Simulation summary

Q: What does HSE06 on r2SCAN geometries give for an O atom (bonded to 1 In, 1 Ga and 1 Zn; 3.66 Å from the defect) at an O vacancy (charge 0; the missing O was bonded to 1 Ga and 2 Zn; nearest metals Ga at 1.4 Å, Zn at 1.8 Å, Ga at 2.9 Å, Zn at 3.1 Å and Ga at 3.8 Å) in low-density amorphous InGaZnO4 (5.53 g/cm³) (remark: such values missed their lab check; a learned potential made the glass)?
A: The C_Q (e²qQ/h) of ¹⁷O is 4.21 MHz.